| Formula | Space group | Case | Theory | Remark | Result |
|---|---|---|---|---|---|
| Be2Zn4Te3Se3 | Cm | - | GGA-PBE | - | hole mass (harmonic mean over directions) 0.268 m_e |
| Al4InP3Sb2 | Cm | - | HSE | - | calculated band gap 1.65 eV |
| TiWAl6 | C2/m | - | SCAN | - | density of states within about 0.4 eV of the Fermi level 0.266 states/eV per atom |
| CoRhFe2 | Fm-3m, #225 | - | GGA-PBEsol | - | lattice constant a 5.799 Å; density 9.318 g/cm³; mean distance to the nearest neighbour 2.511 Å; shortest distance between two atoms 2.511 Å |
| PdFe | R-3m, #166 | (10-10) face, 4.7 Å film | GGA-PBE | - | surface energy 1.58 J/m2 |
| Al2AsSb | P-4m2, #115 | Ge_As defect, 1 in 8 | GGA-PBEsol | - | lattice constant a 4.186 Å; lattice constant c 5.947 Å; mean distance from the doped site to its 4 nearest neighbours 2.474 Å; change in volume per atom 0.137 % |
| Sb | - | (0001) surface slab, about 11 Å thick, with Bi for the outermost Sb | GGA-PBEsol | - | mean distance to the nearest neighbour 2.950 Å; height between the outermost atoms 9.014 Å; distance from a replaced site to the nearest atom of the rest of the film 2.969 Å |
| TiHf2Se6 | C2/m, #12 | - | DFT-LDA | - | density of states within about 0.4 eV of the Fermi level 0.232 states/eV per atom |
| In3ScO6 | R3, #146 | Sc_i (q = 0) defect, 30-atom cell | GGA-PBE | - | largest shift of a host atom 0.749 Å |
| SnSSe | P63mc | - | HSEsol | - | calculated smallest direct gap 1.559 eV |
| delta-GaSe | P63mc | sheet, 2 layers | PBE+D3(BJ) | - | cleavage energy 0.30 J/m2 |
| CdHg4SeTe4 | R3m, #160 | (11-20) face, 9.1 Å film | r2SCAN+rVV10 | - | ionization energy 5.23 eV |
| ZnCl2 | I-42d | (110) surface, 10.3 Å film | SevenNet-l3i5 (machine-learned potential) | - | surface energy 0.21 J/m2 |
| ZnK4P2 | R-3m, #166 | (11-20) face, 5.7 Å film | GGA-PBE | - | mean distance to the nearest neighbour 2.772 Å; distance between the film's outermost nuclei 3.413 Å; shortest distance between two atoms 2.220 Å |
| ZnCdO2 | P3m1, #156 | V_Zn (q = 0) defect (site 1 of 2), 32-atom cell | GGA-PBEsol | doubtful: the moment doesn't fit the electron count, so bands are partly filled on this k-mesh | net spin moment of the cell 1.742 μB; largest spin moment on one atom 0.298 μB |
| Ni2Pd | C2/c, #15 | (0 0 1) face, 10.5 Å film | GGA-PBEsol | - | mean distance to the nearest neighbour 2.495 Å; distance between the film's outermost nuclei 8.517 Å; shortest distance between two atoms 2.473 Å |